According to PBEsol, an Au1 In2 Pd1(110) slab [P4/mmm] (4.7 Å thin film) (remark: doubtful: the k-mesh, or the interpolation on it, may be too coarse) has a work function of 4.53 eV.
According to PET-MAD-S 1.6+D3(BJ) (machine-learned potential), a neutral Sb vacancy defect (v_Sb) (site 7 of 7) in Al5 Ga2 Sb7 [R3m] (42-atom cell, chemical potentials of the pure elements) has a defect formation energy of 3.78 eV.
At the evGW@r2SCAN level, Al2 P1 Sb1 [Fdd2] shows a computed band gap of 1.87 eV.
At the PBEsol level, an Ag dopant on a Ni site (Ag_Ni) in Hf1 Ni1 Si2 [P4/nmm] (1/8 substitution) shows a density of states within about 0.4 eV of the Fermi level of 0.581 states/eV per atom.
At the vdW-DF2 level, a Nb1 Ta7(100) slab [I4/mmm] (7.0 Å thin film) shows a work function of 4.98 eV.
According to r2SCAN+SOC, an Au dopant on a Rh site (Au_Rh) in Ir1 Ni2 Rh1 [I4̄m2] (1/9 substitution) has a density of states within about 0.4 eV of the Fermi level of 1.298 states/eV per atom.
According to PBEsol, Nb1 Ta2 [P3̄m1] has an elastic constant C13 of 158.0 GPa, an elastic constant C33 of 285.5 GPa, an elastic constant C44 of 64.22 GPa, a Poisson's ratio (Hill average) of 0.360, a longitudinal speed of sound in a polycrystal of 4.443 km/s and a transverse speed of sound in a polycrystal of 2.075 km/s.
At the PBEsol level, an In4 Pd1 Zn1(101) slab [P4/mmm] (3.7 Å thin film) (remark: doubtful) shows a work function of 4.10 eV.
At the r²SCAN level, Pb1 Se5 Sr4 [I4/m] shows a computed band gap of 2.51 eV.
At the EAM (force field) level, a Mo2 Ta1 Ti1(010) slab [Cmcm] (8.9 Å thin film) shows a surface energy of 1.89 J/m2.
According to PBEsol, a neutral Te vacancy defect (v_Te) (site 2 of 4) in Cd4 Se1 Te4 Zn1 [Cm] (30-atom cell, chemical potentials of the pure elements) has a defect formation energy of 2.49 eV.
At the HSE06 level, a Ba1 Co2 Ga5(010) slab [Immm] (17.2 Å thin film) (remark: doubtful: it includes the strain energy of another functional's geometry) shows a surface energy of 1.04 J/m2.
According to rVV10, a neutral vanadium-on-Ti antisite (site 3 of 3) in Hf1 N5 Ti3 V1 [Cm] (cell size N_atoms = 30) has a density of states within about 0.4 eV of the Fermi level of 0.433 states/eV per atom.
According to PBEsol, a Pb dopant on an As site (Pb_As) (site 1 of 2) in As2 La1 O8 Sr1 [I4̄] (1/4 substitution) has a substitution energy of 4.77 eV.
At the HSE06 level, Ag6 Au2 Sb1 [Immm] shows a computed band gap of 0.00 eV.
At the SevenNet-0 (machine-learned potential) level, an Au8 Pd1 Zn6(0001) slab [R3̄] (10.6 Å thin film) shows a surface energy of 0.66 J/m2.
According to HSE06, the (100) surface of Mg2Rh3In [Cmmm] (11.0 Å film) has a density of states within about 0.2 eV of the Fermi level of 0.358 states/eV per atom.
According to BEEF-vdW, the (001) surface of NiSb2 [Pa-3] (9.3 Å film) has a work function of 4.40 eV.
At the optB88-vdW level, the (010) surface of Pd5Au [C2/m] (4.1 Å film) (remark: doubtful) shows a density of states within about 0.2 eV of the Fermi level of 2.333 states/eV per atom.
According to BEEF-vdW, Hf1 Ni2 Si2 [I4/mmm] has a density of states within about 0.4 eV of the Fermi level of 0.560 states/eV per atom.
At the PBEsol level, N4 Y1 Zr4 [I4/m] shows an energy of formation of -1.74 eV/atom.
At the rVV10 level, a sheet of PH4I [P4/nmm] (1 layer) shows an ionization energy of 6.17 eV.
At the r²SCAN level, a (110) film of Mg2 Mn1 S6 Sc2 (thickness ≈ 10 Å, indices referred to the ordered cell, O substituted for the outermost S) shows a net moment of 0.45 μB/atom.
At the HSE06+D3(BJ) level, Bi2 Po1 Se2 [R3m] shows a computed band gap of 0.62 eV.